Computed values

compound	space group	system	functional	remark	result
hydroxylated α-Al2O3(0001), with 15.3 bridging OH per nm²	-	N atom (in a molecule with no bond to the surface; bonded to 2 C) of intact adsorbed 1,2,4-triazole, coverage 0.73 per nm²	r2SCAN+rVV10	-	minimum N–C bond length 1.33 Å; largest bonded N–C distance 1.35 Å; height above the topmost non-hydrogen atom of the adsorbate-free surface 4.6 Å
As on Al's site near the interface of Al2O3 on cation-terminated In0.5Ga0.5As(001)	-	3.2 Å into the amorphous Al2O3 from interface 1, the upper cation-terminated (001) face of In0.5Ga0.5As against Al2O3, at a site bonded to 4 O	TASK	one site in one model; one charge is only metastable; not converged with the cell's size; the same calculation in HSE06 missed its lab check	trap energy E$_{T}$ − E$_{V}$ for the +2/0 transition, with respect to the In$_{0.5}$Ga$_{0.5}$As valence band -0.25 eV; trap energy E$_{T}$ − E$_{V}$ for the +1/0 transition, with respect to the In$_{0.5}$Ga$_{0.5}$As valence band -1.49 eV
germanium-I	-	$\mathrm{V_{Ge}}$-$\mathrm{S_{Ge}}$ complex, at the measured lattice, charge -2, C3v symmetry	PBEsol	-	⟨d(S–Ge)⟩ (defect S, 3 neighbors, 64-site cell, 1 k-point) 2.428 Å
substoichiometric antipolar Pbca ZrO$_{2}$ missing 1.56% of its oxygen atoms, with the vacancies uncompensated	-	clamped to the polar phase's (111) plane at 0% biaxial strain, in its own lowest orientation, Zr32O63 cell	r2SCAN+rVV10	-	cell volume normalized per cation site 33.68 Å3; in-plane film stress, averaged over the two in-plane directions (tensile > 0) 0.9 GPa
IrAl	Pm-3m	Sc on Ir's site	r2SCAN	-	Bader charge on Sc 1.41 e; local magnetic moment on Sc 0 μ_B; Ω$_{rel}$ 8.4 Å3; shortest scandium-aluminum distance 2.70 Å; shortest scandium-iridium distance 2.94 Å
Ru$_{36}$W$_{54}$C$_{10}$ in the amorphous state	-	melt-quenched, atoms at rest	LDA + Kubo-Greenwood on PBEsol geometries	the same calculation in r2SCAN missed its lab check on glasses; a learned potential made the glass	electrical resistivity in the T → 0 limit 127 μΩ·cm
anatase TiO2 with 1 In for Ti and 1 Ta for Ti in 16 formula units	-	lowest arrangement found, stress-free, space group Pm	HSE06 on r2SCAN+rVV10 geometries	not checked against measurements	calculated band gap 3.69 eV
gaseous BH2(NHtBu)	-	name: (tert-butylamino)borane	G0W0@ωB97X-D3(BJ)//ωB97X-D3(BJ)	-	negative of the energy of occupied level 7 relative to vacuum, counted from the highest, degenerate levels grouped 13.7 eV; negative of the energy of occupied level 8 relative to vacuum, counted from the highest, degenerate levels grouped 14.2 eV; negative of the energy of occupied level 9 relative to vacuum, counted from the highest, degenerate levels grouped 14.5 eV; negative of the energy of occupied level 10 relative to vacuum, counted from the highest, degenerate levels grouped 15.4 eV; negative of the energy of occupied level 11 relative to vacuum, counted from the highest, degenerate levels grouped 16.4 eV; negative of the energy of occupied level 12 relative to vacuum, counted from the highest, degenerate levels grouped 17.6 eV
amorphous In-Ga-Zn oxide (In:Ga:Zn = 4:2:3)	-	In atom (neighbours O at 2.05, 2.06, 2.07, 2.09 and 2.52 Å; nearest metal Zn at 3.18 Å; 2.58 Å from the defect) at interstitial H (charge +1; as a hydroxyl; nearest metals In at 2.6 Å, In at 2.7 Å, In at 2.8 Å, In at 2.9 Å and Ga at 3.1 Å)	HSE06 on r2SCAN geometries	such values missed their lab check, which had only other elements; a learned potential made the glass	¹¹⁵In nuclear quadrupole coupling constant (C_Q) 172 MHz; EFG tensor asymmetry 0.26
clean Co(0001)	-	reaction NMe2* → NMe* + CH3* (ligand's decomposition on a metal; following HNMe2 → NMe2* + H), 0.84 nm² cell	rev-vdW-DF2//r2SCAN+rVV10	not checked against measurements	E$_{a}$ 1.26 eV; reverse barrier 1.73 eV
Mn substituted for Ti at the (101) twin boundary in TiSi$_{2}$ (C54 structure)	-	1.24 solute atoms per nm², with a the shortest axis and c the longest	r2SCAN	the functionals differ on the solute's moment	moment on the Mn solute atom 2.06 μ_B
molybdenum phosphide (MoP)	P$\bar{6}$m2	vacancy-mediated migration of Zn, on P's site, paired with a vacancy of P	optB86b-vdW on r2SCAN geometries	the same calculation in r2SCAN missed its lab check	diffusion activation energy at constant vacancy concentration 1.94 eV
amorphous phase of In-Ga-Zn-O with 2:1:1 cation stoichiometry	-	O atom (bonded to 2 In and 1 Zn; to 3 In and 1 Zn without the defect; 3.06 Å from the defect) at an O vacancy (charge +2; the missing O was bonded to 1 In and 2 Ga; nearest metals Ga at 1.7 Å, Ga at 2.2 Å, In at 2.3 Å, Zn at 3.1 Å and In at 3.3 Å)	r2SCAN	such values missed their lab check; a learned potential made the glass; includes a lasting rearrangement of the glass	C_Q (e²qQ/h) of ¹⁷O 1.73 MHz; EFG tensor asymmetry 0.50
reaction Cu(acac)2* → Cu(acac)* + acac* on Al/Cu-terminated θ-CuAl2(101)	-	acac: acetylacetonate	rev-vdW-DF2	this method puts whole depositions too far uphill	reaction energy at infinite separation of the adsorbed species -0.45 eV
clean Ta(110)	-	ordered monolayer of the amine C12H27N (R-NH2 → RNH2*, R = dodecyl)	rev-vdW-DF2	this kind of calculation missed its lab check	grafting density σ with minimum energy per molecule (σ = 3.72, 4.35 or 5.21) 3.72 molecules/nm²
amorphous phase of In-Ga-Zn-O with 1:2:1 cation stoichiometry	-	O atom (bonded to 2 In and 1 Ga at 1.80 to 2.11 Å), defect-free, quenched sample 7	r2SCAN with semicore states	such values missed their lab check; a learned potential made the glass	C_Q (e²qQ/h) of ¹⁷O 5.23 MHz
ScF3(100) at its fivefold site	-	ligand transfer F* + AlCl(CH3)2 → Cl* + AlF(CH3)2, which hands Cl to a top Sc atom (originally bonded to 5 F; already with 1 Cl in place of as many F), 1.62 nm² cell	RPBE//r2SCAN+rVV10	r2SCAN+rVV10 missed its lab check on barriers; a higher saddle may lie on the way; a lower path may exist; other bonds change too; the saddle covers only part of the step; the saddle may be that of another motion	activation energy E$_{a}$, referenced to the adsorbed state 1.65 eV; transition state energy with respect to the separated reactants 0.55 eV; E$_{a}$,rev (from the adsorbed products) 0.03 eV
iridium (Ir)	Fm$\bar{3}$m	self-supporting film (orientation (110), thickness 3.95 nm), 29 atomic layers	r2SCAN	a lower magnetic state may have been missed	DOS at E$_{F}$ 0.963 states/(eV atom)
SiO$_{2}$(101) (α-cristobalite, 4.9 single silanols/nm²)	-	band of the O-C stretch of CH2 bonded to C and O (the highest in wavenumber of 3 such; one mode per cell) at the reacting site after the step O-H* + Hf(OEt)4 → O-Hf(OEt)3* + EtOH, 1.6 nm² cell	PBEsol	not checked against measurements; the product may have lower forms; rough, from few k-points	in-plane infrared intensity I$_{x}$ + I$_{y}$ per cell 230 km/mol
Ge(001)-2x1:Cl	-	reaction SiH4(g) + Cl* → SiH3* + HCl(g) (exchange with a surface group; the two bonds swap partners) at a surface Sn atom next to Ge, 2.56 nm² cell	r2SCAN+rVV10	not checked against measurements	E$_{a}$ (relative to the adsorbed state) 1.61 eV; E$_{TS}$ relative to separated reactants 1.43 eV; activation energy of the reverse reaction starting from the adsorbed products 1.33 eV; overall activation energy, largest rise from any state to a later one, with desorption included 1.61 eV
reaction of Pt(CH$_{3}$)(NH$_{2}$)(CO)$_{2}$ with NH$_{3}$ to form Pt(NH$_{2}$)$_{2}$(CO)$_{2}$ and CH$_{4}$ in the gas phase	-	-	transition-state theory with Eckart tunneling on r2SCAN-D4//ωB97X-D3(BJ)	the same calculation in ωB97M-V missed its lab check on rates	log₁₀ of the rate coefficient in cm³ molecule⁻¹ s⁻¹ at 100 °C in the high-pressure limit -39.3; log₁₀ of the rate coefficient in cm³ molecule⁻¹ s⁻¹ at 200 °C in the high-pressure limit -34.0; log₁₀ of the rate coefficient in cm³ molecule⁻¹ s⁻¹ at 300 °C in the high-pressure limit -30.4; log₁₀ of the rate coefficient in cm³ molecule⁻¹ s⁻¹ at 400 °C in the high-pressure limit -27.9
O interstitial in amorphous In-Ga-Zn-O (In:Ga:Zn = 3:1:2)	-	mean over sites	HSE06 (relaxed in HSE06) + transition-state theory with r2SCAN prefactors	a learned potential made the glass; not checked against measurements; it may sooner change its charge at some sites; a lower hop is often missed; leaves out hops that are too fast for the theory, which lowers the mean	log10 k$_{hop}$ for the excess oxide ion by its lowest-barrier hop, k in s⁻¹, q = -2, 100 °C 3.5; log10 k$_{hop}$ for the excess oxide ion by its lowest-barrier hop, k in s⁻¹, q = -2, 250 °C 6.1; log10 k$_{hop}$ for the excess oxide ion by its lowest-barrier hop, k in s⁻¹, q = -2, 400 °C 7.6
gaseous VCl3(NHtBu)⁻	-	triplet, anion of: (tert-butylamido)trichlorovanadium	ωB97X-D3(BJ)	-	highest Hirshfeld spin population among the chlorine atoms 0.07; Hirshfeld spin density on the tert-butylamido group 0.02
wurtzite zinc oxide	P6$_{3}$mc	$\mathrm{V_{O}}$-$\mathrm{Cu_{Zn}}$ complex, net spin 1 μB at charge 0 and 0 μB at charge -1	HSE06 + one-dimensional multiphonon theory	one charge is never the lowest (negative U); the carrier changes its orbital on the way; such values missed their lab check badly, and real capture can be far faster	direct multiphonon-emission cross section for conduction-band electron capture at room temperature, q = 0 8.2e-17 cm²; direct multiphonon-emission cross section for conduction-band electron capture at 150 K, q = 0 5.9e-17 cm²; direct multiphonon-emission cross section for conduction-band electron capture at 450 K, q = 0 8.5e-17 cm²; electron capture coefficient C$_{n}$ at room temperature by direct multiphonon capture, initial charge state 0 1.9e-09 cm³/s; thermal activation energy of σ$_{n}$ near 300 K, electron capture at q = 0 0.01 eV